Computed values

| Compound | System | Method | Remark | Principal ¹¹⁵In hyperfine value (smallest in size) [MHz] | Principal ¹¹⁵In hyperfine value (middle in size) [MHz] | Principal ¹¹⁵In hyperfine value (largest in size) [MHz] |
|---|---|---|---|---|---|---|
| c-indium(III) oxide | Al-for-In substitution neighboring an Al-for-In substitution, charge +1, spin 1/2, on the In site with 6 O at a mean 2.18 Å and the In site with 6 O at a mean 2.19 Å, about C1 symmetry, nucleus: In with 6 O at 2.11 to 2.32 Å, 2.32 Å from the atom with the most spin | HSE06 | the isotropic part lacks core polarization | -233 | -242 | -257 |